Ag2GaBTe4 in I-4 | AMSET without the carriers' screening of phonons (r2SCAN's bands fitted to HSE06's, with spin-orbit coupling) | Seebeck coefficient with 10¹⁹ electrons per cm³ at 600 K by AMSET -212 μV/K | rate at which polar phonons scatter electrons in the pure crystal at 600 K 27.9 per ps | share of polar phonons in the pure crystal's scattering of electrons at 600 K 83 % | conductivity with 10¹⁹ electrons per cm³ at 600 K by AMSET 237 S/cm
Ag<sub>2</sub>CdSiS<sub>4</sub> in Pc, monoclinic, temperature: 600, bands: hse06, carriers: electrons, doping: 19 | AMSET without the carriers' screening of phonons (r2SCAN's bands fitted to HSE06's, with spin-orbit coupling) | Seebeck coefficient with 10¹⁹ electrons per cm³ at 600 K by AMSET -209 μV/K | peak power factor with electrons at 600 K by AMSET 3.7 μW/(cm K²) | peak power factor with electrons at 600 K by AMSET along the best axis 4.0 μW/(cm K²) | ratio of the best axis's peak power factor with electrons at 600 K by AMSET to the worst axis's at that doping 1.1 | peak figure of merit with electrons at 600 K for an assumed lattice 0.19
Zn<sub>2</sub>Si<sub>2</sub>SbAs<sub>3</sub> in C2, monoclinic | AMSET without the carriers' screening of phonons (r2SCAN's bands fitted to HSE06's, with spin-orbit coupling) | Seebeck coefficient with 10¹⁹ electrons per cm³ at 600 K by AMSET -272 μV/K | rate at which polar phonons scatter electrons in the pure crystal at 600 K 15.0 per ps | share of polar phonons in the pure crystal's scattering of electrons at 600 K 91 % | conductivity with 10¹⁹ electrons per cm³ at 600 K by AMSET 315 S/cm
Cd<sub>5</sub>TeS<sub>4</sub> in I-4, tetragonal, temperature: 600, bands: hse06, carriers: electrons, doping: 19 | AMSET without the carriers' screening of phonons (r2SCAN's bands fitted to HSE06's, with spin-orbit coupling) | Seebeck coefficient with 10¹⁹ electrons per cm³ at 600 K by AMSET -165 μV/K | peak power factor with electrons at 600 K by AMSET 3.6 μW/(cm K²) | peak power factor with electrons at 600 K by AMSET along the best axis 3.6 μW/(cm K²) | ratio of the best axis's peak power factor with electrons at 600 K by AMSET to the worst axis's at that doping 1.0 | peak figure of merit with electrons at 600 K for an assumed lattice 0.18
CuCd<sub>2</sub>GaTe<sub>4</sub> in I-42m, tetragonal | AMSET without the carriers' screening of phonons (r2SCAN's bands fitted to HSE06's, with spin-orbit coupling) | Seebeck coefficient with 10¹⁹ electrons per cm³ at 600 K by AMSET -147 μV/K | rate at which polar phonons scatter electrons in the pure crystal at 600 K 35.9 per ps | share of polar phonons in the pure crystal's scattering of electrons at 600 K 93 % | conductivity with 10¹⁹ electrons per cm³ at 600 K by AMSET 314 S/cm
Sr<sub>3</sub>Ga<sub>2</sub>P<sub>4</sub> in C2/c, monoclinic, temperature: 600, bands: hse06, carriers: electrons, doping: 19 | AMSET without the carriers' screening of phonons (r2SCAN's bands fitted to HSE06's, with spin-orbit coupling) | Seebeck coefficient with 10¹⁹ electrons per cm³ at 600 K by AMSET -400 μV/K | peak power factor with electrons at 600 K by AMSET 7.7 μW/(cm K²) | peak power factor with electrons at 600 K by AMSET along the best axis 8.3 μW/(cm K²) | ratio of the best axis's peak power factor with electrons at 600 K by AMSET to the worst axis's at that doping 1.2 | peak figure of merit with electrons at 600 K for an assumed lattice 0.34